| crystal | space group | system | theory | remark | result |
|---|---|---|---|---|---|
| cubic strontium nitride fluoride (Sr2NF) | Fd-3m, no. 227 | N-site C, at the chemical potential limit most favorable to the defect | r2SCAN with HSE06 band edges | further charges may be stable | formation energy with the Fermi level at midgap 3.01 eV |
| orthorhombic Ho2Al intermetallic | Pnma, no. 62 | (001)-oriented surface, top layer Ho, then Al | DFT-r2SCAN | - | vertical relaxation of surface holmium (negative towards the centre of the slab) -0.09 Å |
| In4AsP3 | Amm2 | (100) surface, ending in In2P2 over In2AsP, from the bulk band edges | DFT-HSE06 | - | ionisation energy 5.45 eV |
| monoclinic hafnium nitride Hf5N2 (100) | C2/c, no. 15 | top layer half a plane of Hf, then Hf and N | DFT-r2SCAN | - | scalar surface stress ½ Tr f (positive if tensile) 1.7 N/m |
| Hg5Te4S | R3m | (0001) surface, ending in Hg over S and, on the other side, ending in Te over Hg, Te, Hg, Te, Hg and Te | r2SCAN+rVV10 | - | average surface energy 0.46 J m-2; average isotropic surface stress (positive = tensile) 0.2 N/m |
| alpha-pentalithium aluminate | - | interstitial Li, at the chemical potential limit most favorable to the defect | r2SCAN with HSE06 band edges | further charges may be stable | E_f(q = +1, E_F = E_VBM) -3.93 eV |
| orthorhombic dysprosium zirconium sulfide Dy2ZrS5 (110) | Pnma, no. 62 | top layer S, then 2 S | DFT-r2SCAN | - | surface energy 0.81 J m-2 |
| 4H-SiC | P63mc | Mg on Si's site next to N on C's site | DFT-r2SCAN | - | (+1/0) charge transition level above the VBM 0.03 eV; (0/-1) charge transition level above the VBM 0.42 eV |